DFT results

Compound  Space group  Case  Method  Surface energy per unit area [J m-2]
NbO2I  Pnma  (100) surface  r2SCAN+D4  0.1